First-principles data

C54 TiSi2 (space group Fddd), (001) surface, 4.2 Å film by DFT-PBEsol → avg. NN distance r_NN 2.466 angstrom, extent of the slab's atomic coordinates along the surface normal 2.200 angstrom, shortest interatomic distance d_min 2.438 angstrom
cubic ZrC(110) surface, 10.0 Å film by DFT-PBE → avg. NN distance r_NN 2.239 angstrom, extent of the slab's atomic coordinates along the surface normal 8.092 angstrom, shortest interatomic distance d_min 2.191 angstrom
NiPt (space group C2/m), (100) surface, 4.4 Å film by DFT-PBE → avg. NN distance r_NN 2.575 angstrom, extent of the slab's atomic coordinates along the surface normal 2.230 angstrom, shortest interatomic distance d_min 2.571 angstrom
SrBi3(111) surface (space group Pm-3m, #221), 5.8 Å film by DFT-PBEsol → avg. NN distance r_NN 3.331 angstrom, extent of the slab's atomic coordinates along the surface normal 3.145 angstrom, shortest interatomic distance d_min 3.285 angstrom
CdHgTe2(11-20) surface (space group R3m, #160), 7.0 Å film by DFT-r2SCAN → avg. NN distance r_NN 2.793 angstrom, extent of the slab's atomic coordinates along the surface normal 5.056 angstrom, shortest interatomic distance d_min 2.775 angstrom
CoFe(010) surface (space group Cmmm, #65), 8.1 Å film by DFT-PBE → avg. NN distance r_NN 2.415 angstrom, extent of the slab's atomic coordinates along the surface normal 6.187 angstrom, shortest interatomic distance d_min 2.376 angstrom
VO2(B), (001)-oriented surface, 6.2 Å film by DFT-PBE → avg. NN distance r_NN 1.822 angstrom, extent of the slab's atomic coordinates along the surface normal 4.248 angstrom, shortest interatomic distance d_min 1.751 angstrom
TaCu (space group R-3m), (11-20) surface, 8.3 Å film by DFT-PBEsol → avg. NN distance r_NN 2.587 angstrom, extent of the slab's atomic coordinates along the surface normal 6.699 angstrom, shortest interatomic distance d_min 2.552 angstrom